r2SCAN+rVV10 predicts that Ag3(CO3)2 [P-1] (remark: may be too low, without LO-TO splitting) has a highest phonon frequency of 1505 cm-1.